DFT results

With r²SCAN, we obtain for Cu₇Pd₂ (P-31m) a volume per atom of 12.3 Å^3/atom. With r²SCAN, we obtain for Cs2TiO2S (Cmcm) a volume per atom of 23.2 Å^3/atom.